Calculated properties

We ran derived from the RPA on formation and cohesion (on r²SCAN's orbitals) on rhombohedral PbSiF6 in R-3 and found that its formation energy per F atom by the RPA is -4.07 eV.